Calculated properties

With optB88-vdW//rev-vdW-DF2, we obtain for the reaction 9 RhSi(s) + Rh(acac)3(g) → 2 Rh5Si3(s) + 3 SiO2(s) + 39/4 C(s) + 21/4 CH4(g) (acac: acetylacetonate) (remark: this method missed its lab check, putting depositions too far uphill) a reaction energy (electronic) of -16.74 eV, a free energy change of the reaction at 200 °C, 1 bar of each gas of -19.14 eV, a free energy change of the reaction at 300 °C, 1 bar of each gas of -19.58 eV and a free energy change of the reaction at 400 °C, 1 bar of each gas of -19.98 eV. With RPBE//rev-vdW-DF2, we obtain for the reaction MoH2Cp2(g) + 4 CH3CH2OH(g) → Mo(s) + 4 CH3CHO(g) + 5 C2H4(g) (remark: this method missed its lab check, putting depositions too far uphill) a reaction energy (electronic) of 2.10 eV, a free energy change of the reaction at 200 °C, 1 bar of each gas of -1.74 eV, a free energy change of the reaction at 300 °C, 1 bar of each gas of -2.45 eV and a free energy change of the reaction at 400 °C, 1 bar of each gas of -3.16 eV. Calculations on the reaction W((CH3)3CN)2(N(CH3)2)2(g) + 5 SiH2Cl2(g) → WSi2(s) + 2 CH3C(CH2)CH3(g) + 2 CH3NCH2(g) + 3 SiCl2(g) + 2 H2(g) + 4 HCl(g) + 2 NH3(g) with RPBE//rev-vdW-DF2 (remark: this method missed its lab check, putting depositions too far uphill) yield a reaction energy (electronic) of 7.33 eV, a free energy change of the reaction at 200 °C, 1 bar of each gas of 0.65 eV, a free energy change of the reaction at 300 °C, 1 bar of each gas of -0.64 eV and a free energy change of the reaction at 400 °C, 1 bar of each gas of -1.93 eV. With optB88-vdW//rev-vdW-DF2, we obtain for the reaction 1/2 [Cu(iPr-amd)]2(g) + 3/2 [AlI3]2(g) + 11/2 H2(g) → CuAl2(s) + AlH2(iPr-amd)(g) + 9 HI(g) (iPr-amd: N,N'-diisopropylacetamidinate) (remark: this method missed its lab check, putting depositions too far uphill) a reaction energy (electronic) of 8.62 eV, a free energy change of the reaction at 200 °C, 1 bar of each gas of 6.18 eV, a free energy change of the reaction at 300 °C, 1 bar of each gas of 5.74 eV and a free energy change of the reaction at 400 °C, 1 bar of each gas of 5.31 eV. With RPBE//rev-vdW-DF2, we obtain for the reaction 3 Rh(CH2CHCH2)3(g) + 8 SiH3Cl(g) → Rh3Si4(s) + 9 CH3CHCH2(g) + 4 SiCl2(g) + 15/2 H2(g) (remark: this method missed its lab check, putting depositions too far uphill) a reaction energy (electronic) of -6.85 eV, a free energy change of the reaction at 200 °C, 1 bar of each gas of -13.64 eV, a free energy change of the reaction at 300 °C, 1 bar of each gas of -15.06 eV and a free energy change of the reaction at 400 °C, 1 bar of each gas of -16.47 eV. Calculations on the reaction 82/3 CuAl2(s) + [Cu(iPr-amd)]2(g) → 16/3 Al4C3(s) + 88/3 CuAl(s) + 4 AlN(s) + 17 H2(g) (iPr-amd: N,N'-diisopropylacetamidinate) with optB88-vdW//rev-vdW-DF2 (remark: this method missed its lab check, putting depositions too far uphill) yield a reaction energy (electronic) of -18.00 eV, a free energy change of the reaction at 200 °C, 1 bar of each gas of -29.10 eV, a free energy change of the reaction at 300 °C, 1 bar of each gas of -30.56 eV and a free energy change of the reaction at 400 °C, 1 bar of each gas of -32.05 eV. Calculations on the reaction RuCp2(g) + 15 H2(g) → Ru(s) + 10 CH4(g) with r2SCAN+rVV10//rev-vdW-DF2 (remark: this method missed its lab check, putting depositions too far uphill) yield a reaction energy (electronic) of -13.36 eV, a free energy change of the reaction at 200 °C, 1 bar of each gas of -8.24 eV, a free energy change of the reaction at 300 °C, 1 bar of each gas of -7.66 eV and a free energy change of the reaction at 400 °C, 1 bar of each gas of -7.02 eV. With RPBE//rev-vdW-DF2, we obtain for the reaction Ir(acac)3(g) + 24 N2O(g) → Ir(s) + 15 CO2(g) + 21/2 H2(g) + 24 N2(g) (acac: acetylacetonate) (remark: this method missed its lab check, putting depositions too far uphill) a reaction energy (electronic) of -56.06 eV, a free energy change of the reaction at 200 °C, 1 bar of each gas of -75.41 eV, a free energy change of the reaction at 300 °C, 1 bar of each gas of -78.78 eV and a free energy change of the reaction at 400 °C, 1 bar of each gas of -82.22 eV. With rev-vdW-DF2, we obtain for the reaction Ni(iPr-dad)2(g) + 4 SiH3Cl(g) → NiSi2(s) + 4 CH3C(CH2)NH2(g) + 2 SiCl2(g) + 2 C2H4(g) + 4 H2(g) (iPr-dad: 1,4-diisopropyl-1,4-diazabutadiene) (remark: this method missed its lab check, putting depositions too far uphill) a reaction energy (electronic) of 3.12 eV, a free energy change of the reaction at 200 °C, 1 bar of each gas of -2.40 eV, a free energy change of the reaction at 300 °C, 1 bar of each gas of -3.50 eV and a free energy change of the reaction at 400 °C, 1 bar of each gas of -4.60 eV. With RPBE//rev-vdW-DF2, we obtain for the reaction Pt(CH3)3Cp(g) + SiH4(g) → PtSi(s) + CpH(g) + 3/2 C2H4(g) + 3 H2(g) (remark: this method missed its lab check, putting depositions too far uphill) a reaction energy (electronic) of -1.23 eV, a free energy change of the reaction at 200 °C, 1 bar of each gas of -3.56 eV, a free energy change of the reaction at 300 °C, 1 bar of each gas of -3.97 eV and a free energy change of the reaction at 400 °C, 1 bar of each gas of -4.39 eV. Calculations on the reaction TaF5(g) + 13/2 Si2H6(g) → TaSi2(s) + 5/4 SiF4(g) + 39/4 SiH4(g) with rev-vdW-DF2 (remark: this method missed its lab check, putting depositions too far uphill) yield a reaction energy (electronic) of -3.63 eV, a free energy change of the reaction at 200 °C, 1 bar of each gas of -5.01 eV, a free energy change of the reaction at 300 °C, 1 bar of each gas of -5.27 eV and a free energy change of the reaction at 400 °C, 1 bar of each gas of -5.50 eV. With RPBE//rev-vdW-DF2, we obtain for the reaction Ni(CH2CHCH2)2(g) → Ni(s) + 3 C2H2(g) + 2 H2(g) (remark: this method missed its lab check, putting depositions too far uphill) a reaction energy (electronic) of 5.85 eV, a free energy change of the reaction at 200 °C, 1 bar of each gas of 2.51 eV, a free energy change of the reaction at 300 °C, 1 bar of each gas of 1.94 eV and a free energy change of the reaction at 400 °C, 1 bar of each gas of 1.36 eV. Calculations on the reaction Rh(cod)Cp(g) + 29 N2O(g) → Rh(s) + 13 CO2(g) + 11/2 H2(g) + 29 N2(g) + 3 H2O(g) (cod: 1,5-cyclooctadiene) with r2SCAN+rVV10//rev-vdW-DF2 (remark: this method missed its lab check, putting depositions too far uphill) yield a reaction energy (electronic) of -69.42 eV, a free energy change of the reaction at 200 °C, 1 bar of each gas of -85.93 eV, a free energy change of the reaction at 300 °C, 1 bar of each gas of -88.90 eV and a free energy change of the reaction at 400 °C, 1 bar of each gas of -91.94 eV. Calculations on the reaction Pt(MeCp)(CH3)3(g) + H2(g) → Pt(s) + cyclo[C(CH2)CHCHCHCH](g) + 3 CH4(g) with optB88-vdW//rev-vdW-DF2 (remark: this method missed its lab check, putting depositions too far uphill) yield a reaction energy (electronic) of -1.98 eV, a free energy change of the reaction at 200 °C, 1 bar of each gas of -3.19 eV, a free energy change of the reaction at 300 °C, 1 bar of each gas of -3.44 eV and a free energy change of the reaction at 400 °C, 1 bar of each gas of -3.68 eV. Calculations on the reaction Ni(iPr-dad)2(g) + AlI3(g) → NiAl(s) + 6 C2H2(g) + 4 HCN(g) + 13/2 H2(g) + 3 HI(g) (iPr-dad: 1,4-diisopropyl-1,4-diazabutadiene) with r2SCAN+rVV10//rev-vdW-DF2 (remark: this method missed its lab check, putting depositions too far uphill) yield a reaction energy (electronic) of 27.42 eV, a free energy change of the reaction at 200 °C, 1 bar of each gas of 12.21 eV, a free energy change of the reaction at 300 °C, 1 bar of each gas of 9.60 eV and a free energy change of the reaction at 400 °C, 1 bar of each gas of 6.97 eV. Calculations on the reaction Ti(C6H6)2(g) + 3 Al(CH3)3(g) + 9/2 H2(g) → Al3Ti(s) + 2 C6H6(g) + 9 CH4(g) with RPBE//rev-vdW-DF2 (remark: this method missed its lab check, putting depositions too far uphill) yield a reaction energy (electronic) of -8.33 eV, a free energy change of the reaction at 200 °C, 1 bar of each gas of -8.15 eV, a free energy change of the reaction at 300 °C, 1 bar of each gas of -8.28 eV and a free energy change of the reaction at 400 °C, 1 bar of each gas of -8.37 eV. Calculations on the reaction Ir(acac)3(g) + 5 AlH(CH3)2(g) → IrAl(s) + 4 AlH2(CH3)(g) + 3 CH2CCHCCH(g) + 6 CO(g) + 12 H2(g) (acac: acetylacetonate) with optB88-vdW//rev-vdW-DF2 (remark: this method missed its lab check, putting depositions too far uphill) yield a reaction energy (electronic) of 22.49 eV, a free energy change of the reaction at 200 °C, 1 bar of each gas of 6.58 eV, a free energy change of the reaction at 300 °C, 1 bar of each gas of 3.94 eV and a free energy change of the reaction at 400 °C, 1 bar of each gas of 1.30 eV. With rev-vdW-DF2, we obtain for the reaction 19/12 TiSi2(s) + TiCpCl3(g) → 19/6 SiC(s) + 11/6 TiC(s) + 3/4 TiCl4(g) + 5/2 H2(g) (remark: this method missed its lab check, putting depositions too far uphill) a reaction energy (electronic) of -2.31 eV, a free energy change of the reaction at 200 °C, 1 bar of each gas of -3.86 eV, a free energy change of the reaction at 300 °C, 1 bar of each gas of -4.05 eV and a free energy change of the reaction at 400 °C, 1 bar of each gas of -4.25 eV. With optB88-vdW//rev-vdW-DF2, we obtain for MoCl4(g) + 12 SiHCl3(g) → MoSi2(s) + 10 SiCl4(g) + 6 H2(g) (remark: this method missed its lab check, putting depositions too far uphill) a reaction energy (electronic) of -3.20 eV, a free energy change of the reaction at 200 °C, 1 bar of each gas of -3.78 eV, a free energy change of the reaction at 300 °C, 1 bar of each gas of -3.86 eV and a free energy change of the reaction at 400 °C, 1 bar of each gas of -3.94 eV. Calculations on the reaction NbCp(CO)4(g) + 2 SiH4(g) → NbSi2(s) + 5/2 C2H2(g) + 4 CO(g) + 4 H2(g) with rev-vdW-DF2 (remark: this method missed its lab check, putting depositions too far uphill) yield a reaction energy (electronic) of 7.31 eV, a free energy change of the reaction at 200 °C, 1 bar of each gas of 1.82 eV, a free energy change of the reaction at 300 °C, 1 bar of each gas of 0.79 eV and a free energy change of the reaction at 400 °C, 1 bar of each gas of -0.24 eV. With RPBE//rev-vdW-DF2, we obtain for the reaction Co(iPr-amd)2(g) + 2 SiH4(g) → CoSi2(s) + 2 CH3CCH(g) + 4 CH3CN(g) + C2H4(g) + 9 H2(g) (iPr-amd: N,N'-diisopropylacetamidinate) (remark: this method missed its lab check, putting depositions too far uphill) a reaction energy (electronic) of 6.62 eV, a free energy change of the reaction at 200 °C, 1 bar of each gas of -4.15 eV, a free energy change of the reaction at 300 °C, 1 bar of each gas of -6.02 eV and a free energy change of the reaction at 400 °C, 1 bar of each gas of -7.91 eV. Calculations on the reaction 2 Co(Me-amd)2(g) + 11 AlH3(N(CH3)3)(g) → Co2Al9(s) + 2 AlH2(Me-amd)(g) + 11 N(CH3)3(g) + 2 CH3CN(g) + 2 HCN(g) + 31/2 H2(g) + 2 CH4(g) (Me-amd: N,N'-dimethylacetamidinate) with r2SCAN+rVV10//rev-vdW-DF2 (remark: this method missed its lab check, putting depositions too far uphill) yield a reaction energy (electronic) of -2.09 eV, a free energy change of the reaction at 200 °C, 1 bar of each gas of -16.15 eV, a free energy change of the reaction at 300 °C, 1 bar of each gas of -18.79 eV and a free energy change of the reaction at 400 °C, 1 bar of each gas of -21.46 eV. With RPBE//rev-vdW-DF2, we obtain for TiI4(g) + 6 SiH2I2(g) → TiSi2(s) + 4 SiI4(g) + 6 H2(g) (remark: this method missed its lab check, putting depositions too far uphill) a reaction energy (electronic) of 0.87 eV, a free energy change of the reaction at 200 °C, 1 bar of each gas of -0.12 eV, a free energy change of the reaction at 300 °C, 1 bar of each gas of -0.29 eV and a free energy change of the reaction at 400 °C, 1 bar of each gas of -0.48 eV. With optB88-vdW//rev-vdW-DF2, we obtain for the reaction 3 Ir(acac)(CO)2(g) + 5 SiH3N(CH3)2(g) → Ir3Si5(s) + 3 CH3C(O)CHCCH2(g) + 2 CH3NCH2(g) + 3 HCN(g) + 9 CO(g) + 35/2 H2(g) (acac: acetylacetonate) (remark: this method missed its lab check, putting depositions too far uphill) a reaction energy (electronic) of 19.52 eV, a free energy change of the reaction at 200 °C, 1 bar of each gas of -1.05 eV, a free energy change of the reaction at 300 °C, 1 bar of each gas of -4.60 eV and a free energy change of the reaction at 400 °C, 1 bar of each gas of -8.18 eV. With RPBE//rev-vdW-DF2, we obtain for the reaction Mo(s) + H2O2(g) → MoO2(s) + H2(g) (remark: not checked against measurements) a reaction energy (electronic) of -3.96 eV, a free energy change of the reaction at 200 °C, 1 bar of each gas of -3.80 eV, a free energy change of the reaction at 300 °C, 1 bar of each gas of -3.73 eV and a free energy change of the reaction at 400 °C, 1 bar of each gas of -3.66 eV. With optB88-vdW//rev-vdW-DF2, we obtain for the reaction 5/2 [Al(N(CH3)2)3]2(g) + [NiCl2]2(g) → Ni2Al3(s) + 2 Al(N(CH3)2)Cl2(g) + 13/2 HN(CH3)2(g) + 13/2 CH3NCH2(g) (remark: this method missed its lab check, putting depositions too far uphill) a reaction energy (electronic) of 7.57 eV, a free energy change of the reaction at 200 °C, 1 bar of each gas of -2.33 eV, a free energy change of the reaction at 300 °C, 1 bar of each gas of -4.23 eV and a free energy change of the reaction at 400 °C, 1 bar of each gas of -6.11 eV. With RPBE//rev-vdW-DF2, we obtain for the reaction Ru(CO)5(g) → Ru(s) + 5/2 C(s) + 5/2 CO2(g) (remark: this method missed its lab check, putting depositions too far uphill) a reaction energy (electronic) of -2.17 eV, a free energy change of the reaction at 200 °C, 1 bar of each gas of -2.57 eV, a free energy change of the reaction at 300 °C, 1 bar of each gas of -2.67 eV and a free energy change of the reaction at 400 °C, 1 bar of each gas of -2.75 eV. With rev-vdW-DF2, we obtain for the reaction Sc(N(CH3)2)3(g) + 6 [AlH(CH3)2]2(g) → Al3Sc(s) + 9 Al(CH3)3(g) + 3 HCN(g) + 9 H2(g) (remark: this method missed its lab check, putting depositions too far uphill) a reaction energy (electronic) of 8.81 eV, a free energy change of the reaction at 200 °C, 1 bar of each gas of -2.19 eV, a free energy change of the reaction at 300 °C, 1 bar of each gas of -4.18 eV and a free energy change of the reaction at 400 °C, 1 bar of each gas of -6.18 eV.